First-principles data

According to LDA, the rutile GeO2 (101) surface (slab thickness = 9.6 Å) has an E_surf of 1.95 J m⁻².
According to PET-OMat-S (machine-learned potential), the LaScAl2O6 (100) surface [Imm2] (slab thickness = 5.3 Å) (remark: doubtful: the cells may differ in a second way, such as a distortion that only some of them made, so their differences needn't come from the stated change) has an E_surf of 1.00 J m⁻².
According to PET-OMAD-S (machine-learned potential), the orthorhombic NiSi (001) surface [Pnma] (slab thickness = 13.8 Å) has an E_surf of 1.98 J m⁻².
At the LDA level, the ordered PbSe0.5Te0.5 (11-20) surface [R-3m] (slab thickness = 8.9 Å) (remark: doubtful: it includes the strain energy of another functional's geometry) shows an E_surf of 0.49 J m⁻².
According to PBE, the CuAu-type NaBi (110) surface (slab thickness = 4.8 Å) has an E_surf of 0.28 J m⁻².
At the PET-MAD-S 1.6+D3(BJ) (machine-learned potential) level, the YSc2Al2N5 (100) surface [C2/m] (slab thickness = 13.8 Å) shows an E_surf of 3.49 J m⁻².
At the PBEsol level, the SrScSn2Si2 (010) surface [Amm2] (slab thickness = 6.4 Å) shows an E_surf of 0.75 J m⁻².
At the PET-OMat-S (machine-learned potential) level, the TiCrC2 (11-20) surface [R-3m] (slab thickness = 7.3 Å) shows an E_surf of 2.52 J m⁻².
At the PET-OMAD-S+D3(BJ) (machine-learned potential) level, the InGa2PAs2 (11-20) surface [P3m1] (slab thickness = 6.1 Å) shows an E_surf of 0.89 J m⁻².
According to PBE, the Ag2LiCl2Br (11-20) surface [P3m1] (slab thickness = 3.8 Å) (remark: doubtful: it includes the strain energy of another functional's geometry) has an E_surf of 0.13 J m⁻².
According to SevenNet-0 (machine-learned potential), the HgSnCO (11-20) surface [R3m] (slab thickness = 14.5 Å) has an E_surf of 0.61 J m⁻².
According to PET-OMat-S (machine-learned potential), the FeAl (110) surface [Pm-3m] (slab thickness = 8.0 Å) has an E_surf of 1.84 J m⁻².
At the PBE level, the ordered LiTa0.5Nb0.5O3 (010) surface [Amm2] (slab thickness = 6.6 Å) (remark: doubtful: it includes the strain energy of another functional's geometry) shows an E_surf of 0.10 J m⁻².
At the EAM (force field) level, the fcc Pt (001) surface (slab thickness = 9.8 Å) shows an E_surf of 1.65 J m⁻². Experiment gives Pt (Fm-3m) a mean surface energy of 2.28 J/m² (polycrystal).
At the PET-OMat-S (machine-learned potential) level, the WGeSi (110) surface [I4mm] (slab thickness = 11.5 Å) shows an E_surf of 1.70 J m⁻².
According to MACE-MPA-0 (machine-learned potential), the cubic ZrOS (001) surface (slab thickness = 11.5 Å) has an E_surf of 1.38 J m⁻².
According to r²SCAN+rVV10, the LaFeSi (100) surface [P4/nmm] (slab thickness = 8.1 Å) (remark: doubtful: it includes the strain energy of another functional's geometry) has an E_surf of 1.65 J m⁻².
At the PBE level, the (111) surface of L12 Ag3Au [Pm-3m] (4.7 Å film) (remark: doubtful: it includes the strain energy of another functional's geometry) shows an E_surf of 0.65 J m⁻².
At the r2SCAN level, the (001) surface of IrPd2NiGe2 [P-4m2] (19.1 Å film) (remark: doubtful: it includes the strain energy of another functional's geometry) shows an E_surf of 1.36 J m⁻².
According to PBEsol, the Ni3Sn-type Mg0.75Cd0.25 (0001) surface (slab thickness = 5.1 Å) (remark: doubtful: it includes the strain energy of another functional's geometry) has an E_surf of 0.67 J m⁻².
According to Vashishta (force field), the (0001) surface of α-quartz SiO2 [P3121] (5.5 Å film) has an E_surf of 0.36 J m⁻². As measured, SiO2 (quartz, P3121) has a mean surface energy of 0.78 J/m² (powder).
According to PET-MAD-S 1.6 (machine-learned potential), the ordered Sr0.5Ca0.5Br2 (11-20) surface [R-3m] (slab thickness = 10.4 Å) has an E_surf of 0.24 J m⁻².
At the PBE level, the Ge2SiC (11-20) surface [P3m1] (slab thickness = 3.5 Å) (remark: doubtful: it includes the strain energy of another functional's geometry) shows an E_surf of 0.34 J m⁻².
According to PBE, the (11-20) surface of MnVBi2 [P-3m1] (4.2 Å film) has an E_surf of 0.49 J m⁻².